Simulation summary

Q: What does PBEsol at r2SCAN's lattice give for Si on Al's site next to Ti on Al's site in wurtzite AlN (space group P63mc) (charge 0, C1 symmetry, atom: the defect's Si, with 4 N as neighbours)?
A: The Einstein frequency along the stiffest axis (all other atoms fixed) is 579 cm^-1.

Q: What does PBEsol at r2SCAN's lattice give for a substitutional nitrogen dopant (NC) in cubic diamond (C) (charge -1, C3v symmetry, atom: the defect's N, with 3 C as neighbours)?
A: The Einstein frequency along the stiffest axis (all other atoms fixed) is 1009 cm^-1.

Q: What does DFT (r2SCAN) give for the complex formed by a boron dopant on a gallium site and a sulfur dopant on a nitrogen site (BGa–SN) in wurtzite GaN (charge +1, Cs symmetry, atom: the defect's B, with 3 N and 1 S as neighbours)?
A: The Einstein frequency along the stiffest axis (all other atoms fixed) is 703 cm^-1, the single-atom vibrational frequency along the axis of intermediate stiffness with all other atoms frozen is 680 cm^-1 and the Einstein wavenumber along the softest principal axis (all other atoms fixed) is 577 cm^-1.

Q: What does DFT (r2SCAN) give for Al on Y's site next to a vacancy of O in cubic Y2O3 (space group Ia-3) (charge +2, C1 symmetry, atom: the defect's Al, with 4 O as neighbours) (remark: the structure may be metastable in r2SCAN)?
A: The Einstein frequency along the stiffest axis (all other atoms fixed) is 501 cm^-1, the single-atom vibrational frequency along the axis of intermediate stiffness with all other atoms frozen is 472 cm^-1 and the Einstein wavenumber along the softest principal axis (all other atoms fixed) is 382 cm^-1.